First-principles data

bare Mo(110) versus aminated monoclinic HfO2(001), with 3.8 bridging NH2 and 3.8 bridging OH per nm², initial uptake of MoOCl4 with no inhibitor, precursor at 10 Pa; transition-state theory on r2SCAN+rVV10 (no better than guessing on published processes) (remark: this method missed its lab check on sticking probabilities; first steps on ideal surfaces, not a film's selectivity; the slab has a lower form; this approach missed its lab check on selectivity; uptake on Mo(110) may be too high; uptake on nitrided HfO2 is rough); log10 of the uptake rate on Mo(110) over that on nitrided HfO2 (250 °C): 0.0; log10 of the uptake rate on Mo(110) over that on nitrided HfO2 (400 °C): 0.1; log10 of the uptake rate on Mo(110) over that on nitrided HfO2 (550 °C): 0.3